DFT results

NaFeSn2O6 (space group #15); MACE-MPA-0 (machine-learned potential) (remark: not the ground state); min. optical phonon freq. at Γ (imag. as negative): 74.31 cm-1
GeTaCSn (space group #156); SevenNet-l3i5 (machine-learned potential); min. optical phonon freq. at Γ (imag. as negative): 55.05 cm-1
TiRuIrAl (space group P4mm), +1% uniaxial strain along [110]; PET-OMat-S (machine-learned potential); min. optical phonon freq. at Γ (imag. as negative): 134.2 cm-1
LiAuPbN2 (space group #115); PET-OMat-S (machine-learned potential); min. optical phonon freq. at Γ (imag. as negative): -87.70 cm-1
cubic perovskite PbMoO3 (space group Pm-3m); PBEsol+U; min. optical phonon freq. at Γ (imag. as negative): 33.41 cm-1
WSe3 (space group #14); PET-OMAD-S (machine-learned potential); min. optical phonon freq. at Γ (imag. as negative): 29.15 cm-1
RbVMnO6 (space group Imma); DFT-LDA; min. optical phonon freq. at Γ (imag. as negative): -466.1 cm-1
rock-salt CaO (space group #225), (001) plane strained biaxially by +3%, remaining dimensions unchanged; r2SCAN+D3(BJ)-ATM; min. optical phonon freq. at Γ (imag. as negative): 221.6 cm-1; mean electronic dielectric constant ε∞: 3.502 [experiment: unstrained CaO (NaCl type, Fm-3m): electronic permittivity = 3.28]
Hg2ZnS2Se (space group #156), -1% [1-100] uniaxial strain; PET-OMat-S (machine-learned potential); min. optical phonon freq. at Γ (imag. as negative): 24.30 cm-1
SnTiS2Se2 (space group P3m1); rVV10; min. optical phonon freq. at Γ (imag. as negative): 25.17 cm-1
RuFeSe4 (space group #10); r²SCAN; min. optical phonon freq. at Γ (imag. as negative): 140.2 cm-1
cubic ZrO2 (space group Fm-3m), at 4 GPa; SevenNet-0 (machine-learned potential); min. optical phonon freq. at Γ (imag. as negative): 215.0 cm-1
WZ AlAs; GGA-PBE; min. optical phonon freq. at Γ (imag. as negative): 70.79 cm-1; mean electronic dielectric constant ε∞: 9.476; directionally averaged long-wavelength refractive index: 3.078 [experiment: AlAs (sphalerite, F-43m): electronic permittivity = 8.16 (extrapolated to high frequency); AlAs (zincblende, F-43m): refractive index = 3 (at 900 nm, approximate)]
WC-type MoC, +0.5% [0001] uniaxial strain; GGA-PBE; min. optical phonon freq. at Γ (imag. as negative): 506.0 cm-1
CuFe (space group P-6m2); SevenNet-0 (machine-learned potential); min. optical phonon freq. at Γ (imag. as negative): 102.8 cm-1
TlCuO (space group #67); GGA-PBEsol; min. optical phonon freq. at Γ (imag. as negative): -52.19 cm-1
Na4PtO4 (space group #87); GGA-PBE; min. optical phonon freq. at Γ (imag. as negative): 137.5 cm-1
Ti2Ag (space group #139), external pressure of 1.5 GPa; PET-OMat-S (machine-learned potential); min. optical phonon freq. at Γ (imag. as negative): 129.7 cm-1
InNaS (space group #123); GGA-PBE; min. optical phonon freq. at Γ (imag. as negative): -42.40 cm-1
hexagonal-diamond Ge, -1.2% (0001) biaxial strain; GGA-PBEsol; min. optical phonon freq. at Γ (imag. as negative): 46.28 cm-1
GaS (space group #166); r2SCAN+rVV10; min. optical phonon freq. at Γ (imag. as negative): 75.60 cm-1
NaBeSb (space group #194), (0001) plane strained biaxially by -2.4%, remaining dimensions unchanged; SevenNet-0+D3(BJ) (machine-learned potential); min. optical phonon freq. at Γ (imag. as negative): 42.72 cm-1
In2GaN2Sb (space group P3m1); SevenNet-l3i5 (machine-learned potential); min. optical phonon freq. at Γ (imag. as negative): 18.81 cm-1
CdSnNSb (space group #156); PET-OMat-S (machine-learned potential); min. optical phonon freq. at Γ (imag. as negative): 48.43 cm-1